First-principles data

| Crystal | System | Theory | Remark | Result |
|---|---|---|---|---|
| hydrolytic cleavage of the zirconium–oxygen bond of the ZrO₂ model compound Zr(OH)₃-OZr(OH)₃ facilitated by aqueous NH₃ | 3 additional explicit water molecules, 1 M etchant, hydrolysis | ωB97M-V/C-PCM//B3LYP-D4 | this method missed its lab check; includes the metal's uptake of water; the metal may hold too few waters; forms with a further bridge, which can be much lower, were left out | ΔG of the reactant complex vs. separated reactants (25 °C) -142.8 kJ/mol; ΔG(separated reactants → product complex) at 25 °C -86.9 kJ/mol |
| SiH₃Cl* → SiH₃* + Cl* on Ni/Si-terminated NiSi(111) with 1.9 Me-amd per nm² | 1.54 nm² cell, Me-amd: N,N'-dimethylacetamidinate | harmonic transition-state theory on rev-vdW-DF2 | this method missed its lab check on clean surfaces' barriers; the saddle has no imaginary mode on a rigid slab; the layer rearranges into a higher form than its reference, and a lower one may exist; the search may have missed a lower arrangement of the layer; a lower path, on which other bonds change too, may exist; the barrier may be too low, as DFT didn't follow the whole path; getting through the layer probably has a higher barrier | log10(s_r) at 300 °C, with s_r the reactive sticking coefficient without blocking by the layer -4.3 |
| monoclinic Ga₂O₃ | germanium–nitrogen defect pair (Ge_Ga–N_O), charge 0, at a 4-fold site of Ga and a 4-fold site of O, Cs symmetry, local vibrational mode: the only one, mainly a stretch of Ge-N | PBEsol at r2SCAN's lattice | its lab check passed, but had no case like this | harmonic vibrational frequency 841 cm^-1 |
| reaction WOCl₄* → WOCl₃* + Cl* on Si-terminated tetragonal WSi₂(112) precovered with 4.8 CH₃ per nm² | in-plane cell area 1.24 nm² | r2SCAN+rVV10//rev-vdW-DF2 | the same calculation in rev-vdW-DF2 missed its lab check on clean surfaces' barriers; the surface itself rearranges; the layer rearranges into a higher form than its reference, and a lower one may exist; the clean surface was searched harder than the layer; DFT didn't follow the whole path; it binds differently on the clean surface; the clean surface's value is doubtful | change in transition-state energy from the clean surface, with both energies relative to the gas 2.71 eV |